formula  symmetry  theory  result
Rb2NaHgF6  I4/m  r2SCAN  average electron effective mass 3.40 mₑ
CsLu(SeO4)2  P-3  HSE06  theoretical bandgap 6.19 eV
BiCd4O(BO3)3  Cm  r2SCAN  splitting of the top two valence bands 0.46 eV
Hf6CoSn2  P-62m  r2SCAN  elastic modulus c11 215 GPa; elastic modulus c12 84.0 GPa; elastic modulus c13 94.2 GPa; elastic modulus c33 187 GPa; elastic modulus c44 94.6 GPa
LaIrPtGa2  P4/nmm  r2SCAN  elastic modulus c11 192 GPa; elastic modulus c12 110 GPa; elastic modulus c13 110 GPa; elastic modulus c33 182 GPa; elastic modulus c44 42.2 GPa; elastic modulus c66 36.1 GPa
Ba2Mn2S5  P4/mmm  r2SCAN  ħω_p 2.73 eV; square root of the mean-square Fermi velocity 4.56 ×10⁵ m/s; bulk resistivity × electron mean free path 34.0 ×10⁻¹⁶ Ω m²; minimum plasma frequency 0.03 eV; largest principal plasma frequency 3.34 eV; resistivity–mean free path product along the best axis 22.7 ×10⁻¹⁶ Ω m²
Hg2GeSiAs4  I-4  r2SCAN+rVV10  elastic modulus c16 0.4 GPa
Tl2Sr2US6  C2/m  r2SCAN+rVV10  atomic volume 29.5 Å³/atom